TiN/o-Hf0.5Zr0.5O2/TiN stack in short circuit ((001)-oriented Pca2_1 film, N-terminated (111) electrodes), t = 8 cation planes, cation-ordered alloy, rock-salt TiN strained to lattice-match the film, sharp single-domain model, P measured from the cubic fluorite phase, 1/2 O vacancies per outermost cation at the top interface, P directed away from the top interface; r2SCAN+rVV10 (remark: not checked against measurements; an electrode reconstructed in the reference capacitor; includes any change in the interface's reconstruction); energy relative to the stoichiometric interface (O2 reference at 0 K, uncorrected): 2.25 eV per O removed
RuO2/o-Hf0.5Zr0.5O2/RuO2 stack in short circuit ((001)-oriented Pca2_1 film, O-terminated (100) electrodes), 8 cation planes thick, ordered alloy, rutile RuO2 strained to fit the film, abrupt single-domain model, polarization counted from cubic fluorite, with 1 O removed for each outermost cation at its top interface, polarized away from the top interface; LDA on r2SCAN+rVV10 geometries (remark: not checked against measurements; an electrode reconstructed; an energy is sensitive to spin; the reference film became distorted at an interface; includes any change in the interface's reconstruction); energy relative to the stoichiometric interface (O2 reference at 0 K, uncorrected): 3.20 eV per O removed
polar orthorhombic Hf0.5Zr0.5O2(111) thin film (space group Pca2_1) with rhodium (111) top and bottom electrodes shorted together, 6 cation planes thick, ordered alloy, fcc Rh strained to fit the film, abrupt single-domain model, polarization counted from cubic fluorite, with 1/2 O removed for each outermost cation at its top interface, polarized toward the top interface; PBEsol on r2SCAN+rVV10 geometries (remark: not checked against measurements; includes any change in the interface's reconstruction); energy relative to the stoichiometric interface (O2 reference at 0 K, uncorrected): 3.08 eV per O removed
TaN/o-Hf0.5Zr0.5O2/TaN stack in short circuit ((001)-oriented Pca2_1 film, Ta-terminated (111) electrodes), 8 cation planes thick, ordered alloy, rock-salt TaN strained to fit the film, abrupt single-domain model, polarization counted from cubic fluorite, with 1 O removed for each outermost cation at its top interface, polarized toward the top interface; LDA on r2SCAN+rVV10 geometries (remark: not checked against measurements; an electrode reconstructed; an electrode reconstructed in the reference capacitor; includes any change in the interface's reconstruction); energy relative to the stoichiometric interface (O2 reference at 0 K, uncorrected): 5.30 eV per O removed